Simulation summary

[PBEsol] Mn₃ZnF₈ (C222, #21), neutral fluorine vacancy defect (VF) (site 2 of 3), 36-atom cell, from the pure elements (remark: not the ground state): energy of formation = 5.16 eV
[HSE06] (100)-oriented KGdTe₄ surface (P4/nbm, #125), 6.7 Å film: calculated energy gap = 1.56 eV
[HSE06] SnGe3 (I-42d), (110) surface, 6.3 Å film, hydrogen-capped: VBM depth below vacuum = 4.89 eV
[HSE06] (001)-oriented LaFeAl₄ surface (Pmma, #51), 20.7 Å film: calculated energy gap = 0.00 eV
[r²SCAN] ZrNbB₂ (Amm2, #38), neutral niobium-on-zirconium antisite defect (NbZr), 28-atom cell, from the pure elements: energy of formation = -0.15 eV
[PBEsol] (10-10)-oriented Sc₃Pt₂Ag₃ surface (P-62m, #189), 18.8 Å film: calculated energy gap = 0.00 eV
[r²SCAN] (11-20)-oriented MnHgSe₂ surface (R-3m, #166), 8.4 Å film: E_vac − E_F = 5.47 eV
[HISS] θ-MnN (I4/mmm), In substituting for Mn, 1 in 16: density of states within about 0.4 eV of the Fermi energy = 0.171 states/eV per atom, spin polarisation near the Fermi level = 18.12 %, total spin moment per cell = 4.634 μ_B, largest on-site spin moment = 3.875 μ_B
[PBEsol] Ti₃WIr₂ (P4/mmm, #123) (remark: without LO-TO splitting): top zone-centre optical mode = 309 cm^-1
[PBEsol] WMo₃CrC₅ (Amm2, #38), cobalt substituting for chromium (CoCr), 1 in 5: density of states within about 0.4 eV of the Fermi energy = 0.275 states/eV per atom
[PBEsol] MoRuIr₆Co₄ (P-1, #2): atomic volume = 12.9 Å^3/atom
[HSE06] Ba₅Bi₂P (P-1, #2): density of states within about 0.4 eV of the Fermi energy = 0.500 states/eV per atom
[DD-RSH-CAM] K2SiAs2 (Ibam), neutral Si vacancy, 30-atom cell: calculated widest band gap in the vicinity of the Fermi level = 1.378 eV, calculated energy gap between occupied and unoccupied states = 1.378 eV
[HSE06] KMnF₄ (P2₁/c, #14): calculated energy gap = 4.09 eV
[r2SCAN+D3(BJ)-ATM] Sc₂Rh₅CuB₂ (P4/mbm, #127), gallium substituting for boron (GaB), 1 in 8: density of states within about 0.4 eV of the Fermi energy = 0.474 states/eV per atom
[PBEsol] (100)-oriented Ag₂CdSiTe₄ surface (I-42m, #121), 12.5 Å film: surface energy = 0.45 J/m^2